Calculated properties

We ran transition-state theory on r²SCAN+rVV10 on the reaction Ru(cymene)(chd) → C16H21Ru* + H* (by C-H scission; Ru(cymene)(chd) = (1,3-cyclohexadiene)(p-cymene)ruthenium) at a full inhibitor layer of aniline (bound by aniline → C6H6N* + ½ H2; 1.9 per nm²) on clean (0001) facet of Ru (1.57 nm² cell, gas at 10 Pa) (remark: not checked against measurements; assumes that the H is carried off; with estimated vibrations) and found that its log10 of the net rate per site in s⁻¹, ignoring competing reactions (150 °C) is 2.8, its log10 of the net rate per site in s⁻¹, ignoring competing reactions (250 °C) is 1.7 and its log10 of the net rate per site in s⁻¹, ignoring competing reactions (350 °C) is 1.0.
We ran transition-state theory on HSE06-D3(BJ)//r²SCAN+rVV10 on the reaction MoOF4 → MoOF3* + F* (opening one of the surface's Si-O bonds) on amorphous SiO2 with 4.1 OH per nm² (1.45 nm² cell, gas at 10 Pa) (remark: r2SCAN+rVV10 missed its lab check on sticking probabilities; one patch of a glass that a learned potential made; the product can fall back, so it assumes a further step that takes 1 s; the slab has a lower form; with estimated vibrations) and found that its log10 of the net rate per site in s⁻¹, ignoring competing reactions (150 °C) is 0.8, its log10 of the net rate per site in s⁻¹, ignoring competing reactions (250 °C) is -0.7, its log10 of the net rate per site in s⁻¹, ignoring competing reactions (350 °C) is -2.8 and its log10 of the net rate per site in s⁻¹, ignoring competing reactions (450 °C) is -4.3.
We ran transition-state theory on HSE06-D3(BJ)//r²SCAN+rVV10 on the reaction Mo(CO)6 → Mo(CO)5* + CO at a full inhibitor layer of 2,2,6,6-tetramethyl-3,5-heptanedione (enol) (bound by Hthd + NH2* → C11H19O2* + NH3; 1.7 per nm²), less one molecule per cell, on amorphous Si3N4 with 4.3 NH2 and 4.3 NH per nm² (1.16 nm² cell, gas at 10 Pa) (remark: not checked against measurements; its edge-sharing tetrahedra may be unusually reactive; one patch of a glass that a learned potential made; the reference layer relaxed to a lower form; the slab has a lower form; with estimated vibrations) and found that its log10 of the net rate per site in s⁻¹, ignoring competing reactions (150 °C) is -7.0, its log10 of the net rate per site in s⁻¹, ignoring competing reactions (250 °C) is -5.7 and its log10 of the net rate per site in s⁻¹, ignoring competing reactions (350 °C) is -4.8.